First-principles data

TiAl (P4/mmm), L10 structure, in uniaxial strain normal to (110), lateral lattice held by r2SCAN meta-GGA (remark: not checked against measurements; approximate; only a few wavevectors were tested) -> true stress at the first instability (by a soft phonon) 13.7 GPa, engineering tensile strain at the first instability 9.0 %
tantalum trialuminide (I4/mmm, no. 139), D0₂₂-type, [11̄0] shear on (110), only the resolved shear stress nonzero by r2SCAN meta-GGA (remark: not checked against measurements; approximate; only a few wavevectors were tested) -> true stress at the first instability (by a soft phonon) 11.1 GPa, engineering shear strain at the first instability 16.4 %
BP (F-43m), in tension along [110], other stresses relaxed by r2SCAN meta-GGA (remark: not checked against measurements; approximate; only a few wavevectors were tested) -> true stress at the first instability (by a soft phonon) 42.9 GPa, engineering tensile strain at the first instability 21.5 %
palladium (Fm3̄m, no. 225), under (111)[1̄1̄2] shear, all other stress components relaxed by r2SCAN meta-GGA (remark: not checked against measurements; a lower, probably false magnetic state was set aside; approximate; only a few wavevectors were tested) -> true stress at the first instability (an elastic one) 3.32 GPa, engineering shear strain at the first instability 10.0 %